Computed values

Cd1 Rh2 Sn1 [Fm-3m] by WC → density of states within about 0.2 eV of the Fermi energy 0.665 states/eV per atom, mean carrier speed at the Fermi energy 3.742 10⁵ m/s
Pb5 Se4 Te1 [R-3m], (0001)-plane biaxial strain: +2%, cell clamped out of plane by GFN1-xTB (tight binding) (remark: without LO-TO splitting) → highest phonon wavenumber at q = 0 (without LO–TO splitting) 183 cm-1
InAlO3 [R3m], at 12 GPa by MN12-SX → calculated energy band gap 3.69 eV
Al1 S1 Sc1 Se3 Zn1 [P1] by DFT-PBEsol → volume per atom 24.8 Å^3/atom
Nb1 W1 Zr1 [Imma] by PBEsol+DMFT → largest long-lived d-shell local moment in the paramagnetic state 0.108 μ_B, largest instantaneous d-shell moment m_inst 1.772 μ_B, quasiparticle mass renormalization 1.047
Ba2ZnCd3O6 [C2] by hybrid DFT (HSE06) (remark: doubtful: it includes the strain energy of another functional's geometry) → ΔE_mix vs. Immm BaZn2O3 and Immm BaCd2O3 14.55 meV per atom
A15 Nb3Ir by revTPSS (remark: doubtful: it includes the strain energy of another functional's geometry) → enthalpy of formation -0.38 eV atom⁻¹
Ag2 Ca1 Ga2 Sr1 [P-3m1] by hybrid DFT (HSE06) → bulk modulus K 44 GPa